First-principles data

Crystal, Symmetry, System, Method, Remark, Result
Ga2SnSe4, Cccm, "Se vacancy, site 8l at 0.23 0.92 0", DD-RSH-CAM, "further charges may be stable; The perfect crystal gains by a distortion that a defect or a carrier set off in another calculation, so it is probably unstable at 0 K, and these numbers are for the undistorted form", transition level above valence band (+2/0) 1.05 eV; transition level below conduction band (+2/0) 1.06 eV
CuBSe₂, No. 33, "beryllium on the boron site (Be_{B}), in the growth regime where the defect forms most readily", r2SCAN with HSE06 band edges, -, formation energy with Fermi level at valence band top (charge 0) 0.43 eV; formation energy with Fermi level at valence band top (charge -1) 0.50 eV
ZrS₂ (zirconium disulfide), No. 166, cobalt on the zirconium site (Co_{Zr}), r2SCAN+rVV10 with HSE06 band edges, -, transition level above valence band (+1/0) 0.27 eV; transition level below conduction band (+1/0) 1.36 eV; transition level above valence band (0/-1) 0.54 eV; transition level below conduction band (0/-1) 1.09 eV; transition level above valence band (-1/-2) 1.41 eV; transition level below conduction band (-1/-2) 0.22 eV
L12 Pt₃In(1 1 1) surface, No. 221, "top layer Pt₃In, then Pt₃In", r2SCAN meta-GGA, -, surface energy 1.42 J/m2
CaV₀.₈₇₅Sn₀.₁₂₅O₃, No. 62, randomly mixed alloy, r2SCAN+U, -, mixing energy 9.7 meV/atom; interaction parameter 0.443 eV per shared site; density 4.46 g/cm³; volume above Vegard's law 0.2 %
BiTa₇O₁₉, No. 188, "tungsten on the tantalum site (W_{Ta}), on the 2c lattice site with fractional coordinates 1/3, 2/3, 0", r2SCAN with HSE06 band edges, -, unpaired electrons (charge +1) 0.00; unpaired electrons (charge 0) 1; unpaired electrons (charge -1) 2; unpaired electrons (charge -2) 3
zinc-blende gallium phosphide, No. 216, phosphorus-on-gallium antisite (P_{Ga}), r2SCAN with HSE06 band edges, -, zero phonon line (hole capture at charge 0) 1.29 eV; relaxation energy (hole capture at charge 0) 0.26 eV; mean phonon energy (hole capture at charge 0) 34 meV; lower bound on the Huang Rhys factor (hole capture at charge 0) 7.8; classical barrier to nonradiative capture (hole capture at charge 0) 1.00 eV; emission peak if radiative (hole capture at charge 0) 1.03 eV
La3InO6, Cmc21, "(110) surface, ending in O over La, from the bulk band edges", HSE06 hybrid DFT, -, electron affinity 1.53 eV
tetragonal STO, -, "interstitial calcium (Caᵢ) diffusion, charge state +2", HSE06 hybrid DFT, -, migration barrier (in all three dimensions) 1.32 eV
Sr2Rh3Ir, R-3m, "(01-12) surface, ending in half a plane of Rh over Sr", r2SCAN meta-GGA, -, outer atoms move out from slab middle (Rh) -0.37 Å
celsian-type BaAl₂Ge₂O₈, -, terbium on the barium site (Tb_{Ba}), HSE06 hybrid DFT, 4f levels left out, transition level above valence band (+1/-1) 4.58 eV; transition level below conduction band (+1/-1) 1.35 eV
HfTiO₄ (hafnium titanate), No. 2, aluminum on the hafnium site (Al_{Hf}), r2SCAN with HSE06 band edges, -, unpaired electrons (charge +3) 0.00; unpaired electrons (charge +2) 1; unpaired electrons (charge +1) 0.00; unpaired electrons (charge -1) 0.00
orthorhombic cobalt diselenide(1 1 0) surface, No. 58, "top layer Se, then 2 Co", r2SCAN meta-GGA, -, work function 5.00 eV
La₄Pd₃Si(0 0 1) surface, No. 25, "top layer La, then Pd", r2SCAN meta-GGA, -, work function 2.55 eV
Y₂(CN₂)₃ (yttrium carbodiimide), No. 167, oxygen on the nitrogen site (O_{N}), HSE06 hybrid DFT, -, transition level above valence band (+1/-1) 3.38 eV; transition level below conduction band (+1/-1) 1.85 eV
As2Se2S, C2/m, "Se vacancy, site 4i at 0.48 0 0.72", DD-RSH-CAM, -, transition level above valence band (+2/-2) 0.65 eV; transition level below conduction band (+2/-2) 0.38 eV
cubic zinc sulphide, -, vacancy–hydrogen complex (V_{Zn}–Hᵢ), HSE06 hybrid DFT, the host may rearrange around v_Zn–H_i(+1); the host may rearrange around v_Zn(+1), binding energy (positive if they attract) (Fermi level at the valence band's top) 1.32 eV
Ti₃GaC₂, No. 194, "neutral gallium vacancy (V_{Ga}), under gallium-rich conditions", r2SCAN meta-GGA, -, unrelaxed formation energy 2.79 eV; change of net moment 0.0 μB
scheelite-type ScVO4, I41/a, interstitial O, HSE06 hybrid DFT, -, transition level above valence band (+2/+1) 1.01 eV; transition level below conduction band (+2/+1) 2.96 eV; transition level above valence band (+1/0) 1.23 eV; transition level below conduction band (+1/0) 2.75 eV; transition level above valence band (0/-2) 2.79 eV; transition level below conduction band (0/-2) 1.19 eV
RbGdTe₄(0 0 1) surface, No. 125, "top layer half a layer of Rb, then 2 Te, from the bulk band edges", r2SCAN+rVV10, "The ionisation energy lies outside the usual range, so it may be wrong", electron affinity 0.99 eV
CaAl₄S₇, No. 31, lanthanum on the calcium site (La_{Ca}), r2SCAN with HSE06 band edges, further charges may be stable, unpaired electrons (charge +1) 0.00; unpaired electrons (charge 0) 1
LaP₇(0 1 1) surface, No. 14, "top layer P (out of LaP₂), then half a layer of P, 2 P, LaP (out of LaP₂) and 2 P, from the bulk band edges", r2SCAN meta-GGA, -, electron affinity 4.33 eV
diamond cubic silicon, -, indium–vacancy pair (In_{Si}–V_{Si}), HSE06 hybrid DFT, -, binding energy (positive if they attract) (Fermi level at the valence band's top) 2.53 eV; binding energy (positive if they attract) (Fermi level at mid-gap) 1.98 eV; binding energy (positive if they attract) (between neutral defects) 2.42 eV
CuPt-ordered Ga₂AsP, -, carbon on the arsenic site (C_{As}), r2SCAN with HSE06 band edges, -, transition level above valence band (0/-1) 0.04 eV; transition level below conduction band (0/-1) 1.81 eV
delafossite AgScO₂, -, native scandium interstitial (Scᵢ), r2SCAN with HSE06 band edges, -, transition level above valence band (+3/+2) 2.15 eV; transition level below conduction band (+3/+2) 1.37 eV; transition level above valence band (+2/+1) 2.29 eV; transition level below conduction band (+2/+1) 1.22 eV; transition level above valence band (+1/0) 2.82 eV; transition level below conduction band (+1/0) 0.69 eV
NdRh₂Si₂(1 0 1) surface, No. 139, "top layer Si, then Rh", r2SCAN meta-GGA, -, work function 4.83 eV
SrLuCuS3, Cmcm, "N on S's site, site 4c at 0 0.93 0.25", HSE06 hybrid DFT, further charges may be stable, transition level above valence band (0/-1) 0.39 eV; transition level below conduction band (0/-1) 1.88 eV
sarabauite (CaSb₁₀O₁₀S₆), -, "tellurium on the antimony site (Te_{Sb}), 8f (0.23, 0.41, 0.13), growth conditions giving the lowest defect formation energy", r2SCAN with HSE06 band edges, "The perfect crystal gains by a distortion that a defect or a carrier set off in another calculation, so it is probably unstable at 0 K, and these numbers are for the undistorted form", formation energy with Fermi level in mid gap 0.89 eV
SiC, -, "Cr migration by the interstitial mechanism, 3C, charge +1, unpaired electrons: 5", RPA+ on HSE06's orbitals, this method missed its lab check, migration barrier (in all three dimensions) 3.02 eV
ZnFe₂(SeO₃)₄, No. 7, -, r2SCAN+U, -, nearest neighbours (Se–O) 1.67 Å; nearest neighbours (Fe–O) 1.95 Å; nearest neighbours (Zn–O) 1.99 Å
Sn5Te6, C2/m, "(10-1) surface, ending in Sn5Te6 over Sn5Te6", r2SCAN+rVV10, -, tensile surface stress averaged over directions 0.5 N/m
V₀.₇₅Ti₀.₂₅O₂, No. 62, randomly mixed alloy, r2SCAN+U, -, mean sizes of spin moments in atomic spheres (V) 0.80 μB